Computed values

a-SiO2 with a surface OH coverage of 4.1 per nm², HfCl4 adsorbed on a full inhibitor layer of bis(dimethylamino)dimethylsilane (bound by SiMe2(NMe2)2 + H* → SiC4H12N* + C2H7N; 2.1 per nm²), less one molecule per cell,, 1.45 nm² cell | transition-state theory on ωB97M-V//r2SCAN+rVV10 (remark: not checked against measurements; one patch of a glass that a learned potential made; the reference layer relaxed to a lower form; the slab has a lower form; with estimated vibrations) | Arrhenius E_des for intact molecular desorption at 250 °C 1.41 eV | base-10 logarithm of the rate constant for desorption of the intact molecule in s⁻¹ at 150 °C 1.2 | base-10 logarithm of the rate constant for desorption of the intact molecule in s⁻¹ at 250 °C 4.4 | base-10 logarithm of the rate constant for desorption of the intact molecule in s⁻¹ at 350 °C 6.6